Q: What does G0W0 with the Bethe-Salpeter equation (from r²SCAN) give for Hf3ZrO8 in P1?
A: The G0W0-BSE energy of the first direct exciton is 5.76 eV and the theoretical electron–hole binding energy counted in the optical gap E$_{opt}$ is 0.76 eV.